Computed values

crystal; symmetry; system; functional; result
SnSi2Ge3; P3m1; ε = -1.5% along [1-100], all other strain components zero; PBEsol; "mean distance to the nearest neighbour 2.424 Å; shortest distance from Ge to its first shell of neighbours 2.392 Å; longest distance from Ge to its first shell of neighbours 2.628 Å"
GeSiO4; P21/c; ε = +2.25% along [001], all other strain components zero; r²SCAN; "mean distance to the nearest neighbour 1.794 Å; shortest distance from Ge to its first shell of neighbours 1.878 Å; longest distance from Ge to its first shell of neighbours 1.905 Å"
Na3As; Fm-3m; -1.5% uniaxial strain along [110], other dimensions held; PBEsol; "mean distance to the nearest neighbour 3.030 Å; shortest distance from As to its first shell of neighbours 3.028 Å; longest distance from As to its first shell of neighbours 3.067 Å"
Fe2CoNi; Pmmm; +2% biaxial strain in the (001) plane, other dimensions held; LDA; "mean distance to the nearest neighbour 2.394 Å; shortest distance from Fe to its first shell of neighbours 2.371 Å; longest distance from Fe to its first shell of neighbours 2.470 Å"
YTaO4 (yttrium tantalate); Cmmm; constrained to the ScTaO4 lattice; r²SCAN; "mean distance to the nearest neighbour 1.969 Å; mean distance from the Y site to its 6 nearest neighbours 2.147 Å"
InAuCs2Br6; Fm-3m; constrained to the Rb2AuInBr6 lattice; PBE; "mean distance to the nearest neighbour 3.002 Å; mean distance from the Cs site to its 12 nearest neighbours 3.925 Å"
Ni3LaB2; P6/mmm; constrained to the LaRh3B2 lattice; r²SCAN; "mean distance to the nearest neighbour 2.382 Å; mean distance from the Ni site to its 4 nearest neighbours 2.231 Å"
GaAl3N4; P3m1; +1.5% shear deformation between [1-100] and [0001]; PBE; "mean distance to the nearest neighbour 1.913 Å; shortest distance from N to its first shell of neighbours 1.906 Å; longest distance from N to its first shell of neighbours 1.988 Å"
SiGe3; P-4m2; +3.6% equibiaxial strain in (001), other strain components zero; PBEsol; "mean distance to the nearest neighbour 2.484 Å; shortest distance from Ge to its first shell of neighbours 2.475 Å; longest distance from Ge to its first shell of neighbours 2.511 Å"
CdAl2S4 (cadmium thioaluminate); Fd-3m; constrained to the ZnAl2S4 lattice; PBEsol; "mean distance to the nearest neighbour 2.370 Å; mean distance from the Cd site to its 4 nearest neighbours 2.394 Å"
TiN (titanium mononitride); Fm-3m; constrained to the InN lattice; LDA; "mean distance to the nearest neighbour 2.306 Å; mean distance from the Ti site to its 6 nearest neighbours 2.306 Å"
AgLaO2; R-3m; on the lattice of KLaO2; LDA; "mean distance to the nearest neighbour 2.522 Å; mean distance from the Ag site to its 6 nearest neighbours 2.790 Å"
RuRh2CoAl4; P4mm; -2.25% biaxial strain in the (001) plane, other dimensions held; PBEsol; "mean distance to the nearest neighbour 2.489 Å; shortest distance from Co to its first shell of neighbours 2.432 Å; longest distance from Co to its first shell of neighbours 2.470 Å"
SrGe6N8; Imm2; constrained to the SrSi6N8 lattice; r²SCAN; "mean distance to the nearest neighbour 1.834 Å; mean distance from the Ge site to its first shell of neighbours 1.798 Å"
Sb2FeGaO6; R3; -3% equibiaxial strain in (0001), other strain components zero; PBEsol; "mean distance to the nearest neighbour 1.942 Å; shortest distance from O to its first shell of neighbours 1.897 Å; longest distance from O to its first shell of neighbours 2.138 Å"
L12 Cu3Ag; Pm-3m; +2% biaxial strain in the (001) plane, other dimensions held; r²SCAN; "mean distance to the nearest neighbour 2.664 Å; shortest distance from Cu to its first shell of neighbours 2.664 Å; longest distance from Cu to its first shell of neighbours 2.690 Å"